U₃O₈ (#162) | GGA-PBEsol | formation energy: -2.94 eV/atom [measured: U3O8 (Amm2): formation enthalpy -854.4 kcal/mol (298 K, combustion calorimetry)]
CoPt₂(001) surface (#141), 5.7 Å slab | r²SCAN | electron work function: 5.14 eV
CrAl₄, slab model of the (101) surface, ~12 Å slab cut parallel to {215} of the tetragonal parent structure, with Au occupying the outermost Al sites | HSEsol (remark: doubtful) | electron work function: 4.55 eV
WSSe (#62), 2D sheet, 2 ML | r²SCAN | direction-averaged hole mass m_h (harmonic mean): 1.072 m₀
Ti₆CoS₂ (#189) | HSE06 | computed energy gap: 0.00 eV
PdNiGe (#129) | AM05 | density of electronic states g(E) within roughly 0.4 eV on either side of the Fermi level: 0.224 states/eV per atom
NiV₂O₆ (#15) | LDA | computed maximum gap around the Fermi energy: 0.720 eV | computed gap between the highest occupied and lowest unoccupied levels: 0.720 eV
Pd₃Al (#127) | GGA-PBEsol | density of electronic states g(E) within roughly 0.4 eV on either side of the Fermi level: 0.621 states/eV per atom